Simulation summary

[r2SCAN+rVV10] otherwise adsorbate-free Ge(001)-(2×1), reaction Al(CH3)2* → AlCH3* + CH3* (decomposition of an adsorbed fragment; the group's CH3 moves to a surface Ge atom that is three or more bonds from its site, and its Al atom bonds to a surface Ge atom that is two bonds from its site) at the two atoms of one dimer (Ge-Al(CH3)2 and Ge-CH3), in-plane supercell area 2.56 nm²: zero-point correction to the activation barrier = 0.01 eV
[r2SCAN+rVV10] hydroxylated α-cristobalite SiO2(101) (single silanols, 4.9 OH/nm²), reaction O-WF5* + MeOH → O-WF4(OMe)* + HF (co-reactant's ligand exchange; following O-H* + WF6 → O-WF5* + HF; the grafted W is bonded to one O of the surface), A_cell = 1.63 nm²: zero-point correction to the barrier height measured from the adsorbed reactants = -0.10 eV, ΔZPE‡ relative to the separated reactants = -0.04 eV, zero-point energy correction to the adsorption energy before reaction = 0.07 eV, vibrational zero-point energy of the separated products relative to the separated reactants = -0.05 eV
[r2SCAN+rVV10] bare Si(100), with buckled dimers (p(2×2)), reaction AlCl3 → AlCl2* + Cl* (dissociative adsorption), 1.18 nm² cell (remark: the saddle may be that of another motion): zero-point correction to the barrier height measured from the adsorbed reactants = -0.01 eV, ΔZPE‡ relative to the separated reactants = 0.03 eV